{"formula": "ordered Ge1.5Si1.5N4", "sg": "P-6", "case": "neutral Si(Ge) defect, 42-atom supercell, elemental reference states", "xc": "MACE-MPA-0 (machine-learned potential)", "formation enthalpy [eV]": -2.42}
{"formula": "AlInZn3O6", "sg": "R3m", "case": "neutral Va(O) defect (site 4 of 6), 33-atom supercell, elemental reference states", "xc": "SevenNet-l3i5 (machine-learned potential)", "formation enthalpy [eV]": 6.53}
{"formula": "TiZrGe2Si2", "sg": "F222", "case": "neutral Zr(Ge) defect, 36-atom supercell, elemental reference states", "xc": "DFT (PBE)", "formation enthalpy [eV]": 0.88}
{"formula": "Janus PtSSe", "sg": "P3m1", "case": "neutral Cu(i) defect, 27-atom supercell, elemental reference states", "xc": "vdW-DF2", "remark": "doubtful: it includes the strain energy of another functional's geometry", "formation enthalpy [eV]": 2.82}
{"formula": "tetragonal GeS2", "sg": "I-42d", "case": "neutral Li(i) defect, 30-atom cell, Ge-rich growth conditions", "xc": "DFT (PBEsol)", "formation enthalpy [eV]": -0.79}
{"formula": "ordered Sn0.5Si0.5C", "sg": "P-4m2", "case": "neutral Va(Si) defect, 32-atom supercell, elemental reference states", "xc": "DFT (PBEsol)", "remark": "doubtful", "formation enthalpy [eV]": 7.93}
{"formula": "MoSSe", "sg": "P-6m2", "case": "neutral Mo(Se) defect, 24-atom supercell, elemental reference states", "xc": "rev-vdW-DF2", "formation enthalpy [eV]": 4.73}
{"formula": "Sn2Ti2S7Te", "sg": "Pm", "case": "neutral S(Sn) defect (site 2 of 2), 24-atom supercell, elemental reference states", "xc": "PBE+D3(BJ)", "formation enthalpy [eV]": 2.52}
{"formula": "ScTaGe2Te2", "sg": "P4mm", "case": "neutral Te vacancy (5-fold site), 24-atom cell, from the pure elements", "xc": "PET-OMat-S (machine-learned potential)", "formation enthalpy [eV]": 2.22}
{"formula": "ordered PbS0.5Se0.5", "sg": "P3m1", "case": "neutral S(Se) defect, 36-atom supercell, elemental reference states", "xc": "PET-OMAD-S (machine-learned potential)", "formation enthalpy [eV]": -0.11}
{"formula": "CdPd5As", "sg": "P4/mmm", "case": "neutral Va(Pd) defect (12-fold site), 28-atom supercell, elemental reference states", "xc": "DFT (PBEsol)", "formation enthalpy [eV]": 1.35}
{"formula": "AlIr", "sg": "P3m1", "case": "neutral Va(Ir) defect (site 1 of 4), biaxially strained by -3% in the (0001) plane, supercell of 32 atoms, iridium-rich", "xc": "r2SCAN meta-GGA", "formation enthalpy [eV]": 1.27}